cobalt (No. 194), cleavage fracture on a (0001) plane decorated with S_Co substitutional defects, 4.78 S atoms/nm² (1 per 4 primitive surface cells), charge-neutral supercell, cleaved between atomic layers 1.98 Å apart
functional: RPBE on rescaled PBEsol geometries
remark: the same calculation in PBEsol missed its lab check
change in the relaxed work of separation per S atom (its segregation energy from the crystal to the new surface, negative if it embrittles): -2.00 eV
relative change in the relaxed work of separation (from the pure crystal's): -38.5 %